First-principles data

Calculations on the (312) surface of NiPd4 (I4/m) with r²SCAN yield a surface energy γ of 1.77 J m⁻².
With HSE, we obtain for Sn4TeSe3 (Cmc2_1) a calculated E_gap of 0.93 eV.
Calculations on the (110) surface of Ta3Ni4Be2Si2 (Immm) (NSP calculation) with r²SCAN yield a work function φ of 4.71 eV.
With HISS, we obtain for Li2Ca3Mg2Al2N6 (P2_1/c) a calculated bandgap energy E_g from HISS of 4.51 eV and a calculated excess of the smallest direct bandgap over the fundamental bandgap at the HISS level of 0.00 eV.
Calculations on Hg3Ga2S6 (P21) with r²SCAN yield an ε_elec from r2SCAN of 6.70.
With r²SCAN, we obtain for Y11Ge10 (I4/mmm) an average volume per atom of 23.4 Å3/atom.
Calculations on the (001) surface of Fe3Rh2Ga (Immm) (slab: large) with r²SCAN yield a DFT-r2SCAN adsorption energy of atomic oxygen of 0.66 eV.
Calculations on Ca2Y2O5 (P6_3mc) with r2SCAN+rVV10 yield an E_form of -3.52 eV/atom.
Calculations on CaGa2SiO6 (P2_1/c) with r²SCAN yield a bulk modulus K of 118 GPa.
With r²SCAN, we obtain for the (111) surface of Cr2VBO6 (P21/c) (remark: may be polar) a surface energy γ of 1.70 J m⁻².
Calculations on SrZrRu3Sn2 (P4/nmm) with r2SCAN+rVV10 yield a magnetization M of 0.00 μ_B/atom.
With the study of adsorption in BEEF-vdW (on RPBE's structures), we obtain for the (131) surface of C49 titanium disilicide (Cmcm) (slab: large) a standard deviation of the chlorine adsorption energy over the BEEF-vdW ensemble of 0.15 eV, a σ(E_ads) of OH from the BEEF-vdW ensemble of 0.17 eV and a BEEF-vdW ensemble uncertainty in the adsorption energy difference between Cl and OH of 0.06 eV.